Task: estimate the DFT-PBEsol result for F6HfMn (space group R-3).
Answer: VRH shear modulus G 18.67 GPa, Young's modulus (Voigt–Reuss–Hill average) 38.50 GPa, elastic stiffness constant C11 36.51 GPa, elastic stiffness constant C12 -12.03 GPa, elastic stiffness constant C13 10.79 GPa and elastic stiffness constant C33 44.62 GPa

Q: What does DFT-PBEsol give for Y2ScN3 (space group Immm)?
A: The VRH shear modulus G is 134.9 GPa, the Young's modulus (Voigt–Reuss–Hill average) is 324.1 GPa, the Poisson's ratio from the Hill-averaged bulk and shear moduli is 0.202, the polycrystalline P-wave velocity is 8.089 km s⁻¹, the transverse wave speed cT in a polycrystalline solid is 4.945 km s⁻¹ and the Debye temperature from elastic constants is 686.4 K.

Q: What does MACE-MPA-0 (machine-learned potential) give for Cr4MnTi3 (space group Im-3m)?
A: The VRH shear modulus G is 47.13 GPa, the Young's modulus (Voigt–Reuss–Hill average) is 126.4 GPa, the elastic stiffness constant C11 is 246.7 GPa, the elastic stiffness constant C12 is 75.50 GPa, the elastic stiffness constant C44 is 30.88 GPa and the ω_max(Γ) of the simulation cell is 238.3 cm-1.

Q: What does PET-OMat-S (machine-learned potential) give for MgSc2YZn4 (space group R-3m)?
A: The VRH shear modulus G is 33.47 GPa, the Young's modulus (Voigt–Reuss–Hill average) is 85.36 GPa, the elastic stiffness constant C11 is 120.1 GPa, the elastic stiffness constant C12 is 34.69 GPa, the elastic stiffness constant C13 is 39.48 GPa and the elastic stiffness constant C33 is 103.2 GPa.

Task: estimate the SevenNet-0 (machine-learned potential) result for Ga3Pd2Sr (space group P6/mmm).
Answer: VRH shear modulus G 22.26 GPa, Young's modulus (Voigt–Reuss–Hill average) 60.84 GPa, elastic stiffness constant C11 90.71 GPa, elastic stiffness constant C12 51.93 GPa, elastic stiffness constant C13 70.66 GPa and elastic stiffness constant C33 155.9 GPa

Task: estimate the PET-OMAD-S (machine-learned potential) result for GaPd6Sr2 (space group C2/m).
Answer: VRH shear modulus G 36.08 GPa, Young's modulus (Voigt–Reuss–Hill average) 96.58 GPa, ω_max(Γ) of the simulation cell 251.6 cm-1, Poisson's ratio from the Hill-averaged bulk and shear moduli 0.338, polycrystalline P-wave velocity 4.105 km s⁻¹ and transverse wave speed cT in a polycrystalline solid 2.029 km s⁻¹

Task: estimate the PET-OMat-S (machine-learned potential) result for CoFeNi5Pd2 (space group Cm).
Answer: VRH shear modulus G 77.91 GPa, Young's modulus (Voigt–Reuss–Hill average) 203.0 GPa, ω_max(Γ) of the simulation cell 256.3 cm-1, mixing enthalpy with respect to C2/m Co2Pd2Ni5 and C2/m Fe2Pd2Ni5 -2.910 meV/atom, Poisson's ratio from the Hill-averaged bulk and shear moduli 0.303 and polycrystalline P-wave velocity 5.369 km s⁻¹

Q: What does SevenNet-l3i5 (machine-learned potential) give for Sr3Pt (space group P6322)?
A: The VRH shear modulus G is 9.38 GPa, the Young's modulus (Voigt–Reuss–Hill average) is 24.33 GPa, the elastic stiffness constant C11 is 30.69 GPa, the elastic stiffness constant C12 is 13.19 GPa, the elastic stiffness constant C13 is 14.37 GPa and the elastic stiffness constant C33 is 34.73 GPa.

Q: What does SevenNet-l3i5+D3(BJ) (machine-learned potential) give for Ag4Ba2S5SeSn2Te2 (space group P1)?
A: The VRH shear modulus G is 11.06 GPa, the Young's modulus (Voigt–Reuss–Hill average) is 29.47 GPa, the ω_max(Γ) of the simulation cell is 319.9 cm-1, the mixing enthalpy with respect to P1 BaAg2SnSe3Te and P1 BaAg2SnS3Te is 1.951 meV/atom, the Poisson's ratio from the Hill-averaged bulk and shear moduli is 0.332 and the polycrystalline P-wave velocity is 2.790 km s⁻¹.

Task: estimate the EAM (force field) result for ZrTiPd (space group P4/mmm) (remark: doubtful: it relaxed to a cell whose proportions differ from the given one's by over 8%).
Answer: VRH shear modulus G 25.91 GPa, Young's modulus (Voigt–Reuss–Hill average) 73.23 GPa, elastic stiffness constant C11 146.0 GPa, elastic stiffness constant C12 138.3 GPa, elastic stiffness constant C13 137.3 GPa and elastic stiffness constant C33 144.4 GPa

Task: estimate the r²SCAN+D3(BJ) result for HfSe3 (space group P2_1/m).
Answer: VRH shear modulus G 24.37 GPa, Young's modulus (Voigt–Reuss–Hill average) 60.44 GPa and Poisson's ratio from the Hill-averaged bulk and shear moduli 0.240

Q: What does PET-MAD-S 1.6 (machine-learned potential) give for AsInN4Zn2 (space group Pmn2_1)?
A: The VRH shear modulus G is 77.51 GPa, the Young's modulus (Voigt–Reuss–Hill average) is 200.1 GPa, the ω_max(Γ) of the simulation cell is 767.3 cm-1, the Poisson's ratio from the Hill-averaged bulk and shear moduli is 0.291, the polycrystalline P-wave velocity is 6.446 km s⁻¹ and the transverse wave speed cT in a polycrystalline solid is 3.500 km s⁻¹.

Task: estimate the MACE-MPA-0 (machine-learned potential) result for BaBiCu (space group I4_1md).
Answer: VRH shear modulus G 20.13 GPa, Young's modulus (Voigt–Reuss–Hill average) 50.33 GPa, elastic stiffness constant C11 56.41 GPa, elastic stiffness constant C12 18.09 GPa, elastic stiffness constant C13 20.21 GPa and elastic stiffness constant C33 74.78 GPa

Task: estimate the hybrid DFT (HSE06) result for Mg2O8V2Zn (space group C2/m).
Answer: VRH shear modulus G 63.00 GPa, Young's modulus (Voigt–Reuss–Hill average) 161.7 GPa, mixing enthalpy with respect to R-3m Mg3V2O8 and R-3m Zn3V2O8 -1.836 meV/atom, Poisson's ratio from the Hill-averaged bulk and shear moduli 0.283, polycrystalline P-wave velocity 7.231 km s⁻¹ and transverse wave speed cT in a polycrystalline solid 3.976 km s⁻¹

Task: estimate the PET-OMat-S (machine-learned potential) result for PdRu4Si5 (space group P4/mmm).
Answer: VRH shear modulus G 74.39 GPa, Young's modulus (Voigt–Reuss–Hill average) 200.6 GPa, elastic stiffness constant C11 406.6 GPa, elastic stiffness constant C12 111.2 GPa, elastic stiffness constant C13 163.3 GPa and elastic stiffness constant C33 302.1 GPa

Q: What does SevenNet-l3i5+D3(BJ) (machine-learned potential) give for LiNbO3-type GeO3Zn (space group R3c)?
A: The VRH shear modulus G is 94.86 GPa, the Young's modulus (Voigt–Reuss–Hill average) is 246.1 GPa, the elastic stiffness constant C11 is 371.7 GPa, the elastic stiffness constant C12 is 170.1 GPa, the elastic stiffness constant C13 is 118.3 GPa and the elastic stiffness constant C33 is 289.5 GPa.